{"formula": "LuBiO3", "sg": "R-3, rhombohedral", "case": "external pressure of 2 GPa", "xc": "r2SCAN meta-GGA", "lattice constant a [Å]": 5.903, "length of lattice vector c [Å]": 14.47, "theoretical density [g/cm^3]": 9.857, "mean distance to the closest neighbouring atom [Å]": 2.196, "shortest Lu nearest-neighbour distance [Å]": 2.180, "longest center-to-vertex distance in the Lu coordination polyhedron [Å]": 2.291}